| Formula | Symmetry | Functional | V/N [Å³/atom] |
|---|---|---|---|
| Cd4SSe3 | Cm | DFT-LDA | 26.1 |